Relaxed structures from a DFT study of the reaction O-H* + SiH2Cl2 → O-SiH2Cl* + HCl (first ligand exchange) on hydroxylated α-Al2O3(0001), with 5.1 terminal OH and 5.1 bridging OH per nm²

They can include metastable forms, forms that only their symmetry keeps from distorting, and reference structures, such as a clean host or a free molecule. Many lattices were held, and may come from another functional. Learned potentials proposed many of the starting structures, and made any amorphous part.

A slab (56 Al, 1 Cl, 29 H, 98 O and 1 Si atoms), relaxed in r2SCAN+rVV10 with the first 56 atoms held:
185
Lattice="12.5758 0 0 -6.2879 10.891 0 0 0 27.5" pbc="T T F"
H 12.078 0.426 6
H 7.579 1.984 6.002
H 3.086 3.545 6.004
H -1.402 5.098 6.001
H 6.686 6.653 6.001
H 2.189 8.203 6
H -2.3 9.76 6
O 7.993 1.371 6.608
O 3.509 2.935 6.607
O -0.982 4.489 6.608
O 7.103 6.043 6.608
O 2.608 7.594 6.608
O -1.886 9.149 6.608
O 6.199 10.703 6.608
H 1.772 1.181 8.071
H 9.855 2.739 8.071
H 5.36 4.297 8.069
H 0.868 5.855 8.068
H -3.622 7.409 8.069
H 4.464 8.963 8.069
H -0.028 10.52 8.068
Al 7.934 1.521 8.303
Al 3.443 3.078 8.303
Al -1.048 4.633 8.303
Al 7.036 6.189 8.303
Al 2.545 7.744 8.303
Al -1.947 9.3 8.302
Al 6.138 10.855 8.303
O 1.209 1.086 8.858
O 9.293 2.642 8.858
O 4.803 4.198 8.859
O 0.311 5.755 8.858
O -4.18 7.31 8.858
O 3.904 8.866 8.857
O -0.588 10.422 8.857
O 10.981 0.625 9.012
O 3.784 1.529 9.037
O 6.489 2.181 9.012
O -0.707 3.085 9.038
O 1.997 3.737 9.011
O 7.378 4.64 9.038
O -2.493 5.293 9.012
O 2.887 6.196 9.038
O 5.591 6.848 9.012
O -1.605 7.752 9.038
O 1.1 8.405 9.012
O 6.479 9.307 9.038
O -3.392 9.96 9.012
O 1.988 10.864 9.038
Al 5.336 1.127 9.858
Al 0.844 2.683 9.858
Al 8.929 4.239 9.858
Al 4.438 5.794 9.858
Al -0.054 7.351 9.858
Al -4.545 8.906 9.858
Al 3.539 10.462 9.858
Al 2.731 0.521 10.2
Al 10.816 2.077 10.203
Al 6.324 3.632 10.2
Al 1.833 5.188 10.2
Al -2.657 6.744 10.201
Al 5.427 8.3 10.201
Al 0.936 9.855 10.2
O 4.304 0.08 11.093
O 6.744 0.547 11.121
O 9.607 0.964 11.139
O -0.188 1.638 11.098
O 2.251 2.104 11.124
O 5.116 2.519 11.137
O 7.9 3.193 11.095
O 10.339 3.663 11.131
O 0.624 4.075 11.142
O 3.408 4.746 11.094
O 5.848 5.215 11.127
O 8.711 5.63 11.143
O -1.086 6.303 11.098
O 1.353 6.771 11.125
O 4.22 7.187 11.137
O 7 7.859 11.097
O -3.138 8.328 11.125
O -0.274 8.742 11.138
O 2.51 9.414 11.094
O 4.948 9.884 11.126
O -4.766 10.299 11.139
Al 8.067 1.56 11.947
Al -1.813 9.341 11.949
Al 12.56 0.005 11.954
Al 3.576 3.115 11.95
Al -0.912 4.674 11.963
Al 7.171 6.227 11.954
Al 2.68 7.782 11.951
Al 5.403 1.03 12.454
Al 0.909 2.588 12.458
Al 9 4.143 12.458
Al 4.508 5.697 12.455
Al 0.014 7.257 12.458
Al -4.478 8.81 12.456
Al 3.609 10.365 12.457
O 8.357 0.066 13.268
O 11.22 0.489 13.285
O 1.081 0.957 13.315
O 3.862 1.627 13.267
O 6.729 2.04 13.274
O 9.173 2.513 13.317
O -0.629 3.188 13.282
O 2.238 3.599 13.281
O 4.679 4.066 13.314
O 7.463 4.738 13.278
O -2.255 5.16 13.303
O 0.182 5.624 13.317
O 2.971 6.294 13.262
O 5.833 6.708 13.284
O 8.271 7.178 13.319
O -1.531 7.85 13.266
O 1.342 8.268 13.28
O 3.782 8.733 13.313
O 6.56 9.407 13.27
O -3.155 9.824 13.283
O -0.715 10.291 13.306
Al 2.654 0.516 14.212
Al 10.743 2.072 14.222
Al 6.25 3.62 14.214
Al 1.761 5.181 14.205
Al -2.733 6.747 14.217
Al 5.354 8.294 14.214
Al 0.857 9.846 14.216
Al 8.137 1.454 14.535
Al 3.644 3.02 14.545
Al 7.238 6.133 14.55
Al 2.755 7.688 14.543
Al -1.751 9.249 14.539
Al 6.336 10.802 14.549
Al -0.844 4.59 14.568
O -0.206 8.842 15.348
O 6.982 0.409 15.39
O 9.684 1.057 15.371
O 2.49 1.966 15.396
O 5.192 2.61 15.369
O -1.999 3.534 15.424
O 0.709 4.169 15.373
O 6.091 5.076 15.405
O 8.795 5.73 15.393
O 1.602 6.624 15.376
O 4.303 7.277 15.371
O -2.9 8.194 15.4
O 5.183 9.746 15.397
O -4.688 10.396 15.372
O 7.752 3.044 15.523
O -0.319 1.506 15.562
O 3.283 4.611 15.554
O -1.179 6.19 15.608
O 6.87 7.727 15.55
O 2.378 9.266 15.572
O -2.113 10.841 15.554
Al 5.539 1.064 16.107
Al 1.047 2.623 16.112
Al 9.097 4.154 16.078
Al 4.639 5.731 16.11
Al 0.192 7.326 16.108
Al -4.349 8.849 16.111
Al 3.734 10.399 16.113
H 7.226 2.926 16.334
H 2.717 4.512 16.339
H 6.315 7.629 16.344
H -2.673 10.739 16.343
H 11.704 1.397 16.357
H -1.763 6.124 16.387
H 1.861 9.111 16.388
O 5.499 1.214 17.803
O 1.003 2.785 17.805
O 8.851 4.056 17.771
O 4.575 5.88 17.806
O 0.428 7.706 17.755
O -4.442 8.966 17.806
O 3.701 10.55 17.807
H 5.955 0.607 18.388
H 1.41 2.172 18.417
H 4.936 5.238 18.417
H 0.854 7.113 18.375
H -3.949 8.385 18.388
H 4.128 9.939 18.407
Cl -2.289 6.459 18.823
Si 8.987 4.856 19.146
H 7.708 5.461 19.575
H 9.596 4.047 20.216

A slab (56 Al, 1 Cl, 29 H, 98 O and 1 Si atoms), relaxed in r2SCAN+rVV10 with the first 56 atoms held:
185
Lattice="12.5758 0 0 -6.2879 10.891 0 0 0 27.5" pbc="T T F"
H 12.078 0.426 6
H 7.579 1.984 6.002
H 3.086 3.545 6.004
H -1.402 5.098 6.001
H 6.686 6.653 6.001
H 2.189 8.203 6
H -2.3 9.76 6
O 7.993 1.371 6.608
O 3.509 2.935 6.607
O -0.982 4.489 6.608
O 7.103 6.043 6.608
O 2.608 7.594 6.608
O -1.886 9.149 6.608
O 6.199 10.703 6.608
H 1.772 1.181 8.071
H 9.855 2.739 8.071
H 5.36 4.297 8.069
H 0.868 5.855 8.068
H -3.622 7.409 8.069
H 4.464 8.963 8.069
H -0.028 10.52 8.068
Al 7.934 1.521 8.303
Al 3.443 3.078 8.303
Al -1.048 4.633 8.303
Al 7.036 6.189 8.303
Al 2.545 7.744 8.303
Al -1.947 9.3 8.302
Al 6.138 10.855 8.303
O 1.209 1.086 8.858
O 9.293 2.642 8.858
O 4.803 4.198 8.859
O 0.311 5.755 8.858
O -4.18 7.31 8.858
O 3.904 8.866 8.857
O -0.588 10.422 8.857
O 10.981 0.625 9.012
O 3.784 1.529 9.037
O 6.489 2.181 9.012
O -0.707 3.085 9.038
O 1.997 3.737 9.011
O 7.378 4.64 9.038
O -2.493 5.293 9.012
O 2.887 6.196 9.038
O 5.591 6.848 9.012
O -1.605 7.752 9.038
O 1.1 8.405 9.012
O 6.479 9.307 9.038
O -3.392 9.96 9.012
O 1.988 10.864 9.038
Al 5.336 1.127 9.858
Al 0.844 2.683 9.858
Al 8.929 4.239 9.858
Al 4.438 5.794 9.858
Al -0.054 7.351 9.858
Al -4.545 8.906 9.858
Al 3.539 10.462 9.858
Al 2.731 0.521 10.2
Al 10.817 2.077 10.202
Al 6.324 3.632 10.2
Al 1.833 5.188 10.201
Al -2.657 6.744 10.201
Al 5.427 8.3 10.201
Al 0.935 9.855 10.199
O 4.304 0.08 11.093
O 6.743 0.547 11.121
O 9.607 0.964 11.138
O -0.188 1.638 11.098
O 2.251 2.105 11.125
O 5.115 2.519 11.137
O 7.899 3.193 11.095
O 10.339 3.663 11.131
O 0.624 4.075 11.142
O 3.408 4.746 11.095
O 5.847 5.215 11.127
O 8.711 5.63 11.142
O -1.085 6.303 11.099
O 1.354 6.771 11.126
O 4.219 7.187 11.137
O 7 7.859 11.097
O -3.138 8.327 11.124
O -0.274 8.742 11.138
O 2.509 9.415 11.094
O 4.948 9.884 11.125
O -4.766 10.299 11.138
Al 8.066 1.56 11.946
Al 2.68 7.783 11.95
Al -1.814 9.34 11.949
Al 12.56 0.006 11.953
Al 3.577 3.115 11.953
Al -0.912 4.674 11.962
Al 7.171 6.227 11.953
Al 5.402 1.03 12.453
Al 0.911 2.589 12.46
Al 9 4.144 12.457
Al 4.508 5.696 12.457
Al 0.014 7.256 12.458
Al -4.479 8.81 12.456
Al 3.609 10.366 12.455
O 8.356 0.067 13.266
O 11.22 0.49 13.284
O 1.082 0.957 13.314
O 3.863 1.628 13.268
O 6.729 2.04 13.273
O 9.172 2.513 13.315
O -0.628 3.188 13.282
O 2.238 3.601 13.285
O 4.679 4.065 13.316
O 7.462 4.739 13.275
O -2.254 5.159 13.301
O 0.183 5.625 13.32
O 2.969 6.294 13.266
O 5.832 6.709 13.283
O 8.271 7.177 13.318
O -1.529 7.849 13.268
O 1.342 8.268 13.281
O 3.781 8.735 13.312
O 6.559 9.407 13.269
O -3.155 9.822 13.279
O -0.715 10.29 13.305
Al 2.656 0.514 14.215
Al 10.742 2.073 14.22
Al 6.251 3.62 14.215
Al 1.761 5.181 14.213
Al -2.734 6.745 14.217
Al 5.354 8.295 14.214
Al 0.857 9.849 14.213
Al 8.134 1.456 14.534
Al 3.649 3.018 14.549
Al 7.238 6.132 14.548
Al 2.751 7.691 14.541
Al -1.75 9.246 14.539
Al 6.337 10.803 14.546
Al -0.845 4.589 14.567
O 6.983 0.41 15.393
O 9.682 1.059 15.369
O 2.49 1.968 15.397
O 5.196 2.604 15.374
O -2.001 3.533 15.422
O 0.708 4.17 15.378
O 6.088 5.076 15.401
O 8.794 5.728 15.391
O 1.601 6.629 15.385
O 4.298 7.282 15.368
O -2.901 8.194 15.401
O -0.201 8.843 15.353
O 5.185 9.748 15.397
O -4.691 10.395 15.37
O 7.75 3.048 15.517
O -2.122 10.838 15.535
O -0.321 1.507 15.558
O 3.29 4.61 15.565
O -1.188 6.187 15.602
O 6.872 7.724 15.55
O 2.381 9.274 15.569
Al 5.533 1.053 16.108
Al 1.046 2.621 16.113
Al 9.097 4.153 16.079
Al 4.646 5.738 16.111
Al 0.179 7.319 16.11
Al -4.349 8.852 16.111
Al 3.738 10.404 16.11
H 7.216 2.947 16.326
H -2.656 10.733 16.343
H 11.701 1.404 16.352
H 2.737 4.482 16.355
H -1.775 6.126 16.379
H 6.332 7.608 16.352
H 1.851 9.137 16.378
O 5.419 1.107 17.803
O 0.992 2.765 17.807
O 8.85 4.049 17.77
O 4.737 5.801 17.81
O 0.365 7.661 17.771
O -4.453 8.978 17.805
O 3.699 10.542 17.806
H 5.882 0.504 18.385
H 1.429 2.164 18.411
H 4.216 6.381 18.365
H 0.607 7.018 18.437
H -3.964 8.397 18.391
H 4.241 10.036 18.409
Cl -2.354 6.477 18.831
Si 8.85 4.918 19.11
H 7.556 5.577 19.376
H 9.341 4.152 20.27

A slab (56 Al, 1 Cl, 29 H, 98 O and 1 Si atoms), relaxed in r2SCAN+rVV10 with the first 56 atoms held:
185
Lattice="12.5758 0 0 -6.2879 10.891 0 0 0 27.5" pbc="T T F"
H 12.078 0.426 6
H 7.579 1.984 6.002
H 3.086 3.545 6.004
H -1.402 5.098 6.001
H 6.686 6.653 6.001
H 2.189 8.203 6
H -2.3 9.76 6
O 7.993 1.371 6.608
O 3.509 2.935 6.607
O -0.982 4.489 6.608
O 7.103 6.043 6.608
O 2.608 7.594 6.608
O -1.886 9.149 6.608
O 6.199 10.703 6.608
H 1.772 1.181 8.071
H 9.855 2.739 8.071
H 5.36 4.297 8.069
H 0.868 5.855 8.068
H -3.622 7.409 8.069
H 4.464 8.963 8.069
H -0.028 10.52 8.068
Al 7.934 1.521 8.303
Al 3.443 3.078 8.303
Al -1.048 4.633 8.303
Al 7.036 6.189 8.303
Al 2.545 7.744 8.303
Al -1.947 9.3 8.302
Al 6.138 10.855 8.303
O 1.209 1.086 8.858
O 9.293 2.642 8.858
O 4.803 4.198 8.859
O 0.311 5.755 8.858
O -4.18 7.31 8.858
O 3.904 8.866 8.857
O -0.588 10.422 8.857
O 10.981 0.625 9.012
O 3.784 1.529 9.037
O 6.489 2.181 9.012
O -0.707 3.085 9.038
O 1.997 3.737 9.011
O 7.378 4.64 9.038
O -2.493 5.293 9.012
O 2.887 6.196 9.038
O 5.591 6.848 9.012
O -1.605 7.752 9.038
O 1.1 8.405 9.012
O 6.479 9.307 9.038
O -3.392 9.96 9.012
O 1.988 10.864 9.038
Al 5.336 1.127 9.858
Al 0.844 2.683 9.858
Al 8.929 4.239 9.858
Al 4.438 5.794 9.858
Al -0.054 7.351 9.858
Al -4.545 8.906 9.858
Al 3.539 10.462 9.858
Al 2.732 0.521 10.201
Al 10.816 2.076 10.2
Al 6.324 3.632 10.201
Al 1.833 5.188 10.2
Al -2.658 6.744 10.201
Al 5.426 8.3 10.201
Al 0.935 9.855 10.2
O 4.305 0.08 11.097
O 6.743 0.548 11.124
O 9.608 0.964 11.138
O -0.186 1.636 11.095
O 2.253 2.104 11.125
O 5.116 2.519 11.14
O 7.898 3.193 11.097
O 10.337 3.66 11.125
O 0.624 4.075 11.138
O 3.407 4.748 11.096
O 5.847 5.215 11.127
O 8.708 5.631 11.14
O -1.085 6.305 11.096
O 1.354 6.771 11.125
O 4.219 7.187 11.139
O 7.001 7.86 11.097
O -3.136 8.328 11.127
O -0.273 8.743 11.139
O 2.509 9.414 11.094
O 4.947 9.883 11.124
O -4.764 10.299 11.139
Al 12.56 0.004 11.952
Al 8.069 1.56 11.95
Al 3.576 3.117 11.952
Al -0.915 4.672 11.951
Al 7.17 6.229 11.955
Al 2.679 7.783 11.953
Al -1.811 9.34 11.956
Al 5.404 1.032 12.458
Al 0.913 2.588 12.456
Al 8.997 4.142 12.456
Al 4.506 5.698 12.457
Al 0.015 7.255 12.457
Al -4.475 8.811 12.458
Al 3.608 10.365 12.455
O 8.357 0.07 13.265
O 11.221 0.487 13.28
O 1.083 0.958 13.312
O 3.864 1.627 13.271
O 6.73 2.045 13.283
O 9.17 2.512 13.315
O -0.627 3.183 13.27
O 2.238 3.599 13.282
O 4.678 4.069 13.315
O 7.46 4.737 13.28
O -2.256 5.156 13.283
O 0.187 5.622 13.314
O 2.967 6.296 13.27
O 5.833 6.708 13.284
O 8.272 7.178 13.319
O -1.524 7.854 13.274
O 1.339 8.267 13.284
O 3.78 8.734 13.312
O 6.561 9.407 13.268
O -3.151 9.824 13.287
O -0.713 10.291 13.317
Al 2.655 0.519 14.213
Al 10.743 2.068 14.214
Al 6.247 3.627 14.218
Al 1.761 5.182 14.219
Al -2.731 6.742 14.214
Al 5.353 8.295 14.21
Al 0.861 9.848 14.212
Al 8.138 1.459 14.54
Al 3.643 3.022 14.547
Al -0.845 4.577 14.543
Al 2.751 7.691 14.548
Al -6.235 10.802 14.545
Al 7.237 6.134 14.553
Al -1.744 9.247 14.555
O 6.985 0.408 15.391
O 9.686 1.058 15.368
O 2.489 1.971 15.401
O 5.193 2.615 15.371
O -1.999 3.527 15.399
O 0.702 4.172 15.373
O 6.088 5.082 15.414
O 8.791 5.726 15.385
O 1.598 6.639 15.401
O 4.302 7.281 15.369
O -2.902 8.195 15.406
O -0.191 8.836 15.378
O 5.189 9.746 15.394
O -4.682 10.4 15.366
O -0.32 1.504 15.549
O 3.273 4.618 15.54
O -1.215 6.178 15.535
O 7.765 3.05 15.558
O 6.874 7.729 15.55
O 2.386 9.286 15.551
O -2.104 10.842 15.57
Al 5.546 1.071 16.111
Al 1.039 2.623 16.112
Al 9.122 4.165 16.089
Al 4.632 5.733 16.114
Al 0.148 7.286 16.109
Al -4.351 8.856 16.114
Al 3.747 10.405 16.111
H 11.708 1.406 16.349
H -1.764 6.088 16.332
H 6.309 7.643 16.338
H 1.828 9.187 16.342
H 7.218 2.924 16.354
H 2.747 4.51 16.352
H -2.668 10.74 16.356
O 5.56 1.258 17.803
O 0.927 2.751 17.804
O 9.081 4.161 17.79
O 4.455 5.823 17.8
O 0.027 7.36 17.805
O -4.458 9.042 17.799
O 3.698 10.545 17.805
H 6 0.654 18.401
H 1.301 2.127 18.426
H 5.011 5.385 18.446
H 0.496 6.776 18.402
H -4.226 8.371 18.442
H 4.147 9.948 18.403
Si 8.873 4.6 19.31
Cl 7.446 6.115 19.39
H -2.477 5.181 19.892
H 8.326 3.503 20.129

A slab (56 Al, 1 Cl, 29 H, 98 O and 1 Si atoms), relaxed in r2SCAN+rVV10 with the first 56 atoms held:
185
Lattice="12.5758 0 0 -6.2879 10.891 0 0 0 27.5" pbc="T T F"
H 12.078 0.426 6.001
H 7.579 1.984 6.002
H 3.086 3.545 6.004
H -1.402 5.098 6.001
H 6.686 6.653 6.001
H 2.189 8.203 6
H -2.3 9.76 6
O 7.993 1.37 6.608
O 3.509 2.935 6.608
O -0.982 4.489 6.608
O 7.103 6.042 6.608
O 2.608 7.594 6.608
O -1.886 9.149 6.608
O 6.199 10.703 6.608
H 1.772 1.181 8.071
H 9.855 2.739 8.071
H 5.36 4.297 8.069
H 0.868 5.855 8.068
H -3.622 7.409 8.068
H 4.464 8.963 8.068
H -0.028 10.52 8.068
Al 7.934 1.521 8.303
Al 3.443 3.078 8.302
Al -1.048 4.634 8.303
Al 7.036 6.189 8.303
Al 2.545 7.744 8.302
Al -1.947 9.3 8.302
Al 6.138 10.856 8.303
O 1.209 1.086 8.858
O 9.294 2.642 8.858
O 4.803 4.198 8.859
O 0.311 5.755 8.858
O -4.18 7.31 8.858
O 3.904 8.866 8.857
O -0.588 10.422 8.856
O 10.981 0.625 9.012
O 3.784 1.529 9.038
O 6.489 2.181 9.012
O -0.707 3.085 9.038
O 1.997 3.737 9.012
O 7.378 4.64 9.038
O -2.493 5.293 9.012
O 2.887 6.196 9.038
O 5.591 6.848 9.012
O -1.605 7.752 9.038
O 1.1 8.405 9.012
O 6.479 9.307 9.038
O -3.392 9.96 9.012
O 1.988 10.864 9.038
Al 5.336 1.127 9.858
Al 0.844 2.683 9.858
Al 8.929 4.239 9.858
Al 4.438 5.794 9.858
Al -0.054 7.351 9.858
Al -4.545 8.906 9.858
Al 3.54 10.462 9.858
Al 2.73 0.521 10.2
Al 10.816 2.078 10.203
Al 6.325 3.632 10.2
Al 1.833 5.188 10.201
Al -2.657 6.744 10.201
Al 5.426 8.3 10.201
Al 0.936 9.855 10.2
O 4.304 0.08 11.092
O 6.744 0.548 11.121
O 9.607 0.964 11.139
O -0.189 1.638 11.098
O 2.25 2.104 11.124
O 5.116 2.519 11.137
O 7.899 3.193 11.096
O 10.339 3.663 11.132
O 0.624 4.075 11.142
O 3.408 4.746 11.094
O 5.848 5.215 11.128
O 8.711 5.63 11.143
O -1.086 6.302 11.098
O 1.353 6.771 11.125
O 4.22 7.187 11.137
O 7 7.858 11.097
O -3.139 8.327 11.124
O -0.274 8.742 11.137
O 2.51 9.415 11.094
O 4.948 9.884 11.125
O -4.766 10.299 11.138
Al 8.066 1.56 11.948
Al -1.813 9.34 11.947
Al 12.559 0.006 11.953
Al 3.576 3.114 11.951
Al -0.912 4.674 11.963
Al 7.172 6.227 11.955
Al 2.68 7.782 11.95
Al 5.403 1.03 12.454
Al 0.909 2.588 12.459
Al 9 4.143 12.459
Al 4.509 5.697 12.456
Al 0.014 7.256 12.457
Al -4.479 8.81 12.456
Al 3.608 10.366 12.457
O 8.356 0.066 13.269
O 11.219 0.489 13.284
O 1.081 0.956 13.313
O 3.863 1.627 13.267
O 6.729 2.041 13.275
O 9.172 2.513 13.318
O -0.629 3.188 13.283
O 2.238 3.599 13.28
O 4.68 4.066 13.315
O 7.463 4.739 13.279
O -2.255 5.16 13.304
O 0.182 5.624 13.318
O 2.971 6.294 13.262
O 5.833 6.709 13.286
O 8.269 7.178 13.319
O -1.531 7.849 13.264
O 1.342 8.267 13.28
O 3.781 8.733 13.312
O 6.558 9.406 13.269
O -3.156 9.823 13.28
O -0.715 10.291 13.305
Al 2.654 0.515 14.214
Al 10.743 2.072 14.224
Al 6.25 3.621 14.214
Al 1.761 5.18 14.205
Al -2.734 6.747 14.216
Al 5.352 8.295 14.212
Al 0.856 9.846 14.217
Al 8.136 1.454 14.537
Al 3.645 3.019 14.546
Al 2.755 7.688 14.543
Al -1.752 9.248 14.535
Al 6.334 10.802 14.547
Al -0.843 4.591 14.57
Al 7.238 6.135 14.553
O -0.208 8.842 15.345
O 6.979 0.411 15.393
O 9.683 1.056 15.372
O 2.49 1.966 15.395
O 5.193 2.609 15.373
O -1.999 3.534 15.425
O 0.71 4.167 15.374
O 6.09 5.077 15.408
O 8.796 5.729 15.393
O 1.602 6.622 15.375
O 4.304 7.278 15.372
O -2.9 8.192 15.395
O 5.181 9.746 15.396
O -4.691 10.395 15.368
O 7.752 3.046 15.523
O -2.119 10.837 15.547
O -0.321 1.505 15.559
O 3.281 4.61 15.55
O -1.176 6.19 15.612
O 6.876 7.729 15.561
O 2.377 9.264 15.573
Al 5.532 1.059 16.106
Al 1.046 2.62 16.112
Al 9.098 4.155 16.079
Al 4.636 5.73 16.109
Al 0.194 7.329 16.107
Al -4.342 8.855 16.113
Al 3.732 10.398 16.114
H 7.222 2.93 16.332
H 2.715 4.513 16.336
H 6.307 7.634 16.346
H -2.666 10.731 16.346
H 11.704 1.395 16.355
H -1.764 6.125 16.389
H 1.862 9.104 16.392
O 0.449 7.736 17.746
O 5.455 1.186 17.803
O 0.995 2.764 17.807
O 8.855 4.057 17.773
O 4.555 5.871 17.805
O -4.38 9.014 17.807
O 3.699 10.548 17.808
H 5.881 0.561 18.392
H 1.395 2.138 18.41
H 4.908 5.227 18.418
H 0.874 7.153 18.377
H -3.901 8.417 18.385
H 4.109 9.93 18.413
Cl -2.268 6.461 18.805
Si 9.051 4.827 19.157
H 7.788 5.401 19.666
H 9.731 4.007 20.176

A slab (56 Al, 1 Cl, 29 H, 98 O and 1 Si atoms), relaxed in r2SCAN+rVV10 with the first 56 atoms held:
185
Lattice="12.5758 0 0 -6.2879 10.891 0 0 0 27.5" pbc="T T F"
H 12.078 0.426 6.001
H 7.579 1.984 6.002
H 3.086 3.545 6.004
H -1.402 5.098 6.001
H 6.686 6.653 6.001
H 2.189 8.203 6
H -2.3 9.76 6
O 7.993 1.37 6.608
O 3.509 2.935 6.608
O -0.982 4.489 6.608
O 7.103 6.042 6.608
O 2.608 7.594 6.608
O -1.886 9.149 6.608
O 6.199 10.703 6.608
H 1.772 1.181 8.071
H 9.855 2.739 8.071
H 5.36 4.297 8.069
H 0.868 5.855 8.068
H -3.622 7.409 8.068
H 4.464 8.963 8.068
H -0.028 10.52 8.068
Al 7.934 1.521 8.303
Al 3.443 3.078 8.302
Al -1.048 4.634 8.303
Al 7.036 6.189 8.303
Al 2.545 7.744 8.302
Al -1.947 9.3 8.302
Al 6.138 10.856 8.303
O 1.209 1.086 8.858
O 9.294 2.642 8.858
O 4.803 4.198 8.859
O 0.311 5.755 8.858
O -4.18 7.31 8.858
O 3.904 8.866 8.857
O -0.588 10.422 8.856
O 10.981 0.625 9.012
O 3.784 1.529 9.038
O 6.489 2.181 9.012
O -0.707 3.085 9.038
O 1.997 3.737 9.012
O 7.378 4.64 9.038
O -2.493 5.293 9.012
O 2.887 6.196 9.038
O 5.591 6.848 9.012
O -1.605 7.752 9.038
O 1.1 8.405 9.012
O 6.479 9.307 9.038
O -3.392 9.96 9.012
O 1.988 10.864 9.038
Al 5.336 1.127 9.858
Al 0.844 2.683 9.858
Al 8.929 4.239 9.858
Al 4.438 5.794 9.858
Al -0.054 7.351 9.858
Al -4.545 8.906 9.858
Al 3.54 10.462 9.858
Al 2.731 0.521 10.2
Al 10.816 2.078 10.202
Al 6.324 3.632 10.2
Al 1.833 5.188 10.2
Al -2.657 6.744 10.202
Al 5.426 8.3 10.201
Al 0.936 9.855 10.2
O 4.304 0.08 11.093
O 6.744 0.547 11.122
O 9.607 0.965 11.139
O -0.189 1.638 11.098
O 2.25 2.104 11.124
O 5.116 2.519 11.136
O 7.899 3.193 11.096
O 10.339 3.664 11.132
O 0.623 4.075 11.141
O 3.408 4.747 11.093
O 5.848 5.215 11.127
O 8.711 5.631 11.143
O -1.086 6.303 11.099
O 1.353 6.771 11.125
O 4.22 7.187 11.137
O 7 7.858 11.097
O -3.138 8.327 11.125
O -0.274 8.742 11.138
O 2.51 9.414 11.095
O 4.948 9.884 11.126
O -4.766 10.299 11.138
Al 8.067 1.56 11.948
Al 3.576 3.115 11.949
Al -1.813 9.34 11.95
Al 12.559 0.005 11.954
Al -0.912 4.674 11.963
Al 7.171 6.227 11.955
Al 2.68 7.782 11.951
Al 5.403 1.03 12.453
Al 0.908 2.589 12.457
Al 9 4.144 12.459
Al 4.508 5.697 12.455
Al 0.014 7.257 12.458
Al -4.479 8.81 12.456
Al 3.609 10.365 12.457
O 8.356 0.066 13.268
O 11.219 0.489 13.284
O 1.08 0.957 13.313
O 3.862 1.627 13.264
O 6.729 2.041 13.274
O 9.172 2.513 13.317
O -0.629 3.188 13.282
O 2.237 3.599 13.278
O 4.679 4.066 13.313
O 7.463 4.739 13.279
O -2.255 5.16 13.304
O 0.182 5.624 13.318
O 2.971 6.295 13.262
O 5.833 6.708 13.285
O 8.27 7.178 13.32
O -1.531 7.85 13.267
O 1.342 8.268 13.281
O 3.782 8.733 13.314
O 6.559 9.407 13.27
O -3.155 9.824 13.282
O -0.716 10.292 13.306
Al 2.653 0.517 14.209
Al 10.743 2.072 14.222
Al 6.249 3.621 14.214
Al 1.762 5.179 14.206
Al -2.733 6.747 14.218
Al 5.354 8.294 14.215
Al 0.857 9.847 14.217
Al 8.136 1.455 14.536
Al 3.644 3.019 14.542
Al 2.755 7.688 14.544
Al -1.751 9.25 14.54
Al 6.335 10.802 14.548
Al -0.843 4.59 14.569
Al 7.238 6.134 14.551
O -0.206 8.842 15.348
O 6.981 0.41 15.391
O 9.683 1.057 15.37
O 2.49 1.965 15.392
O 5.191 2.611 15.367
O -1.999 3.533 15.423
O 0.709 4.166 15.375
O 6.09 5.077 15.408
O 8.795 5.73 15.395
O 1.602 6.622 15.375
O 4.303 7.276 15.373
O -2.901 8.195 15.401
O 5.182 9.746 15.397
O -4.688 10.397 15.369
O 7.752 3.045 15.525
O 3.278 4.61 15.544
O -0.321 1.505 15.56
O -1.179 6.191 15.61
O 6.871 7.729 15.551
O 2.378 9.265 15.575
O -2.112 10.842 15.555
Al 5.538 1.066 16.108
Al 1.048 2.619 16.113
Al 9.099 4.154 16.079
Al 4.634 5.727 16.108
Al 0.193 7.327 16.108
Al -4.349 8.852 16.111
Al 3.733 10.4 16.114
H 7.225 2.926 16.337
H 2.719 4.511 16.335
H 6.312 7.635 16.342
H -2.675 10.742 16.342
H 11.704 1.396 16.356
H -1.767 6.129 16.387
H 1.86 9.107 16.391
O 5.501 1.231 17.803
O 1.008 2.755 17.808
O 8.867 4.058 17.774
O 4.533 5.846 17.805
O 0.447 7.717 17.751
O -4.445 8.984 17.805
O 3.703 10.563 17.807
H 5.966 0.637 18.393
H 1.429 2.131 18.401
H 4.896 5.203 18.413
H 0.883 7.128 18.369
H -3.962 8.4 18.394
H 4.117 9.95 18.414
Cl -2.284 6.48 18.801
Si 8.979 4.888 19.133
H 7.694 5.511 19.518
H 9.561 4.102 20.235
